Calculated properties

| formula | system | functional | remark | Ru 3d5/2 core-level binding energy (CLBE, Fermi-level reference, aligned to one measured peak) [eV] | ΔBE(Ru 3d5/2) vs. the substrate peak [eV] |
|---|---|---|---|---|---|
| bare Ru(0001) | surface Ru atom (bonded to 9 Ru, and to Mo of the adsorbate; level with the adsorbate-free surface's top heavy atom) beside the adsorbed product of the step MoCl4* → MoCl3* + Cl* (earlier: MoCl5 dissociates at its bond to Cl), coverage 0.99 per nm² | PBEsol ΔSCF on r2SCAN+rVV10 geometries | its lab check passed, but had no case like this; the product may have lower forms | 280.00 | 0.01 |